Computed values

Q: What does DFT (PBE) give for a neutral Ca-on-Y antisite in Na3CaYSe4 (P-43m) (36-atom cell, from the pure elements)?
A: The defect formation enthalpy ΔH_f is 1.52 eV.

Task: estimate the PBE0@PBE result for the (112̄0) face of YLaO₃ (P3m1) (7.6 Å thin film).
Answer: calculated direct gap E_g,dir 5.246 eV